Computed values

Formula, Space group, Theory, Lowest ω_opt(Γ) (< 0 if imaginary) [cm^-1]
intermetallic WRu4Al3, "I4/mmm, No. 139", DFT-r2SCAN, 141.2
Ca3GeO, "Imma, No. 74", MACE-MPA-0 (machine-learned potential), -47.48